First-principles data

LAK on r²SCAN geometries gives a Zn atom (bonded to 4 O; 3.38 Å from the defect) at an O vacancy holding one H (charge +1; as H on metal; the missing O was bonded to 2 Ga and 1 Zn; nearest metals Ga at 1.9 Å, Ga at 2.0 Å, Zn at 2.6 Å, Zn at 3.0 Å and Zn at 3.4 Å) in amorphous gallium zinc oxide with an atomic Ga:Zn ratio of 1:5 (remark: such values missed their lab check; a learned potential made the glass) a ⁶⁷Zn NMR quadrupolar coupling parameter C_Q of 19.9 MHz.